Calculated properties

compound  symmetry  case  method  remark  highest-frequency Γ mode without LO–TO splitting [cm⁻¹]
Li4BaSb2  R-3m  -  DFT (PBEsol)  without LO-TO splitting  374
Y4Au3Li  P4/mmm  -2.4% biaxial strain in the (001) plane  PET-OMat-S (machine-learned potential)  without LO-TO splitting  315
SrIrGe2  R-3m  (0001) biaxial strain, ε = +1.5%  PET-OMAD-S (machine-learned potential)  without LO-TO splitting  183
In2Ga2PSb3  P3m1  -  DFT (r2SCAN)  without LO-TO splitting  312
Y2AlInO6  Cm  -3% biaxial strain in the (100) plane  DFT (PBEsol)  without LO-TO splitting  769
InGa2P3  Cmc2_1  -  DFT (r2SCAN)  without LO-TO splitting  384
Y2H2O2SeS  Pm  -  DFT (r2SCAN)  without LO-TO splitting  3326
HgCl2  P3m1  keeping the HgBr2 lattice  rVV10  without LO-TO splitting  183